formula  symmetry  system  functional  remark  result
ordered Sn0.125Si0.875  P-43m  Ga at the Si position (next to 3 Si and 1 Sn), 1 out of 28  DFT (PBE)  doubtful  substitution energy 0.29 eV
PbSnSi2Ge4  Fmm2  -  PET-OMAD-S (machine-learned potential)  -  isotropic shear modulus μ (Hill approximation) 28.46 GPa; Hill Young's modulus E_H 73.17 GPa; maximum zone-centre vibrational frequency of the computational cell 349.7 cm^-1; ΔE_mix vs. Pmm2 SnSiGe2 and Pmm2 PbSiGe2 0.394 meV atom⁻¹
Sn2Cd2Ni3  C2/m  (001) facet, film thickness 4.9 Å  DFT (PBE)  -  average nearest-neighbor distance 2.572 Å; vertical distance between the film's topmost and bottommost nuclei 3.031 Å; minimum interatomic distance 2.532 Å
InTe  P-6m2  nanosheet, 1 layer thick  DFT-LDA  -  EA 4.08 eV